Simulation summary

YCBr [C2/m, no. 12]
functional: r2SCAN+rVV10
remark: metallic, and in good metals electrons carry most of the heat
Pugh's ductility index (B/G): 1.87
speed of sound (longitudinal): 3.55 km/s
S-wave velocity VS: 1.98 km/s
Debye velocity: 2.21 km/s
Debye temperature (ΘD): 237 K
κ_min: 0.54 W/m·K

Li-Au-Sn compound Li2AuSn [F-43m, no. 216]
functional: DFT (r2SCAN)
remark: metallic, and in good metals electrons carry most of the heat
Pugh's ductility index (B/G): 2.33
speed of sound (longitudinal): 3.56 km/s
S-wave velocity VS: 1.86 km/s
Debye velocity: 2.08 km/s
Debye temperature (ΘD): 241 K
κ_min: 0.61 W/m·K

perovskite CaPbO3
functional: DFT (r2SCAN)
Pugh's ductility index (B/G): 2.25
speed of sound (longitudinal): 5.37 km/s
S-wave velocity VS: 2.84 km/s
Debye velocity: 3.17 km/s
Debye temperature (ΘD): 395 K
κ_min: 1.1 W/m·K

Co2RhSi2 [P4/mbm]
functional: DFT (r2SCAN)
remark: metallic, and in good metals electrons carry most of the heat
Pugh's ductility index (B/G): 2.25
speed of sound (longitudinal): 6.84 km/s
S-wave velocity VS: 3.61 km/s
Debye velocity: 4.04 km/s
Debye temperature (ΘD): 535 K
κ_min: 1.6 W/m·K

CaCoIrGe2 [I-4m2]
functional: DFT (r2SCAN)
remark: metallic, and in good metals electrons carry most of the heat
Pugh's ductility index (B/G): 1.58
speed of sound (longitudinal): 4.83 km/s
S-wave velocity VS: 2.83 km/s
Debye velocity: 3.14 km/s
Debye temperature (ΘD): 363 K
κ_min: 0.88 W/m·K

Y-Ni-Zn compound YNi6Zn6 [Immm, no. 71]
functional: DFT (r2SCAN)
remark: metallic, and in good metals electrons carry most of the heat
Pugh's ductility index (B/G): 2.50
speed of sound (longitudinal): 5.17 km/s
S-wave velocity VS: 2.64 km/s
Debye velocity: 2.96 km/s
Debye temperature (ΘD): 374 K
κ_min: 1.0 W/m·K

ScRu6As4 [P-6m2]
functional: DFT (r2SCAN)
remark: metallic, and in good metals electrons carry most of the heat
Pugh's ductility index (B/G): 2.33
speed of sound (longitudinal): 6.05 km/s
S-wave velocity VS: 3.16 km/s
Debye velocity: 3.53 km/s
Debye temperature (ΘD): 426 K
κ_min: 1.1 W/m·K

Nb-Rh-Al compound Nb2RhAl3 [P6_3/mmc, no. 194]
functional: DFT (r2SCAN)
remark: metallic, and in good metals electrons carry most of the heat
Pugh's ductility index (B/G): 1.74
speed of sound (longitudinal): 6.83 km/s
S-wave velocity VS: 3.90 km/s
Debye velocity: 4.33 km/s
Debye temperature (ΘD): 519 K
κ_min: 1.3 W/m·K